Calculated properties

Task: estimate the DFT (PBE) result for a neutral vacant N site (VN) (site 1 of 8) in monoclinic ordered Ge0.5Si2.5N4 (No. 6) (28 atoms per supercell) (remark: doubtful).
Answer: cell spin magnetic moment 1 μ_B

Q: What does DFT (PBEsol) give for the (0001) face of hexagonal Fe3Sn (No. 194) (slab thickness = 6.4 Å)?
A: The work function φ is 4.67 eV.

Task: estimate the rev-vdW-DF2 result for Zr replacing Hf (ZrHf) in rock salt hafnium carbide (No. 225) (1-in-16 replacement).
Answer: DOS within ~0.4 eV of E_F 0.140 states/eV per atom

Task: estimate the DFT (PBEsol) result for a substitutional P dopant (PGe) (site 2 of 2) in R8 germanium (1-in-32 replacement).
Answer: DOS within ~0.4 eV of E_F 0.201 states/eV per atom

Task: estimate the optB86b-vdW result for a (010) slab of Ba3Al2Si2 (slab thickness of about 10 Å).
Answer: DOS within ~0.2 eV of E_F 0.738 states/eV per atom

Q: What does vdW-DF-cx give for the (110) surface of Co3Ni (P4/mmm) (3.4 Å film)?
A: The DOS within ~0.2 eV of E_F is 1.327 states/eV per atom, the spin polarization near the Fermi level is -66.25 % and the largest on-site spin moment is 1.806 μ_B.

Q: What does DFT (PBEsol) give for Hf2ZrTiWN5 (Imm2)?
A: The DOS within ~0.4 eV of E_F is 0.393 states/eV per atom.

Task: estimate the Stillinger-Weber (force field) result for trigonal Cd2HgSe2S (No. 156).
Answer: Hill shear modulus 28.87 GPa, Hill-averaged Young's modulus 73.78 GPa, elastic stiffness coefficient c11 97.22 GPa, elastic stiffness coefficient c12 35.67 GPa, elastic stiffness coefficient c13 33.00 GPa and elastic stiffness coefficient c33 100.7 GPa